First-principles data

Zr₂SnB in #166 by r2SCAN+rVV10 => DOS within ~0.2 eV of EF 0.277 states/eV per atom
Fe₂Ni₃Pd₄ in #12 by optPBE-vdW => DOS within ~0.2 eV of EF 1.007 states/eV per atom, spin polarization P close to the Fermi level -69.22 %, largest local spin magnetic moment μ_spin 2.984 Bohr magnetons
PuTe in Pm-3m by mBEEF => DOS within ~0.2 eV of EF 1.238 states/eV per atom, average band velocity magnitude at EF 1.152 10⁵ m/s, spin polarization P close to the Fermi level 100 %, largest local spin magnetic moment μ_spin 5.733 Bohr magnetons
TaMoCo₄Al₂ in #123, under biaxial strain of -0.75% in the (001) plane by MGGAC => DOS within ~0.2 eV of EF 0.277 states/eV per atom, spin polarization P close to the Fermi level 94.47 %, largest local spin magnetic moment μ_spin 1.301 Bohr magnetons
Au₇Al₃ in #12, at the lattice parameters of Pd₇Al₃ by PBEsol => DOS within ~0.2 eV of EF 0.229 states/eV per atom
HgSiSe in P3m1, at 1 GPa by HSE06 => DOS within ~0.2 eV of EF 0.235 states/eV per atom, average band velocity magnitude at EF 8.007 10⁵ m/s
YTiPd₆ in #25 by PBEsol => DOS within ~0.2 eV of EF 0.394 states/eV per atom, Hill shear modulus 55.85 GPa, E_VRH 150.6 GPa, polycrystalline Poisson's ratio ν (Hill average) 0.349, isotropic aggregate VP 4.848 km/s, transverse wave speed cT in a polycrystalline solid 2.337 km/s
TaVW₂ in #225 by HSEsol => DOS within ~0.2 eV of EF 0.666 states/eV per atom, average band velocity magnitude at EF 7.038 10⁵ m/s
CaLa2RhO6 in R-3, -2.25% biaxial strain in the (0001) plane, other dimensions held by r2SCAN (remark: doubtful: the average over energy may be far from the value at the Fermi level itself, and can even change the other way) => DOS within ~0.2 eV of EF 0.476 states/eV per atom
PdCu₈ in #139 by PBEsol (remark: doubtful: the k-mesh, or the interpolation on it, may be too coarse) => DOS within ~0.2 eV of EF 0.298 states/eV per atom
InAlO₃ in #221 by PBEsol (remark: doubtful) => DOS within ~0.2 eV of EF 0.303 states/eV per atom
AgAuSn₈ in #21 by PBEsol => DOS within ~0.2 eV of EF 0.429 states/eV per atom